Computed values

Q: What does r2SCAN+rVV10 give for CHF3 adsorbed on bare Co(0001) (coverage 1.19 per nm², intact)?
A: The Q_Bader(adsorbate), net is -0.05 e, the work function change upon adsorption is 0.08 eV and the absolute value of the Hirshfeld magnetic moment on the adsorbate is 0.02 μ_B.

Task: estimate the PBEsol (partly with r2SCAN force constants) + T-matrix and Boltzmann transport result for titanium incorporated on the silicon sublattice (Ti_{Si}) in beta-trisilicon tetranitride in P6_3/m (isotropic average, with 1e20 neutral defects per cm³) (remark: the same calculation in r2SCAN missed its lab check; this method makes the pure crystal's conductivity far too high).
Answer: κ_L (300 K, defect mass perturbation only) 138 W/(m K) and κ_lat at room temperature with the defect modeled as a pure force-constant perturbation 104 W/(m K)

Q: What does rev-vdW-DF2 give for the surface reaction CH3C(O)2CHC(CH3)O_ads → CH3C(O)2CHC(CH2)O_ads + H_ads on single-crystal Ru(10-15)?
A: The breaking C-H bond distance at the TS is 1.45 Å, the transition-state imaginary-mode wavenumber with immobile slab atoms, sign dropped is 869 cm-1, the q_Bader(ads) at the TS is -1.54 e and the ZPE correction to the forward barrier is -0.13 eV.

Task: estimate the rev-vdW-DF2 on r2SCAN+rVV10 geometries result for the reaction Si-O + HCl → Si-Cl + H-O of one molecule with one Si-O bond in amorphous organosilicate dielectric (SiCOH) averaging 0.67 methyl groups per silicon atom (simulated as Si27C18O45H54) (for one 1.65 Å Si–O bond selected for low transition-state energy, attacked Si coordinated by 3 O and 1 C, leaving O by 2 Si, Si–O–Si angle 127°) (remark: barely checked against measurements; the glass is a bond-switching model; probably about 0.2 eV too low, to judge by coupled cluster on molecules).
Answer: TS energy (relative to the isolated molecule and bare glass) 0.74 eV and E_TS − E(lowest state of the molecule beside the bond) 0.89 eV

Q: What does DFT (r2SCAN) give for an interstitial O2 molecule in amorphous In-Ga-Zn oxide (In:Ga:Zn = 1:1:2) (at a site beside a void where it rests at charge 0 as a triplet O2 molecule, with O bonded to no metal, and O bonded to no metal) (remark: a learned potential made the glass; not checked against measurements, and a related check on crystals missed; one site in one model)?
A: The U_eff is -0.05 eV.

Task: estimate the hybrid DFT (HSE06) result for a Tc substitutional on Ga in wurtzite GaN (spin state with total moment 2 μB for defect charge +2 and 1 μB for defect charge +1) (remark: such energies were too low in their lab check).
Answer: vertical emission energy for radiative electron capture at charge state +2 1.18 eV, vertical electron photoionization energy of the defect in charge state +1 2.24 eV, vertical emission energy for radiative hole capture at charge state +1 0.97 eV and vertical excitation energy from the VBM to the defect level, initial charge state +2 2.03 eV

Task: estimate the DFT (r2SCAN) result for C on O's site in α-quartz SiO2 in P3221 (net spin 1 μB at charge -1 and 0 μB at charge -2) (remark: such values missed their lab check).
Answer: structural relaxation energy of the q = -1 state from the atomic positions of the q = -2 state 1.59 eV and structural relaxation energy of the q = -2 state from the atomic positions of the q = -1 state 2.30 eV

Task: estimate the r2SCAN ΔSCF on r2SCAN+rVV10 geometries result for an I atom (in HfI3; bonded to Hf) of the adsorbed product of the step O-H* + HfI4 → O-HfI3* + HI on monoclinic HfO2(-111) hydroxylated to 2.3 bridged and 2.3 terminal OH groups/nm² (adsorbate coverage of 0.76 per nm²) (remark: its lab check passed, but had no case like this; the product may have lower forms).
Answer: I 3d5/2 binding energy (referenced to the vacuum level of the adsorbate-free surface, calibrated to one measured line) 624.05 eV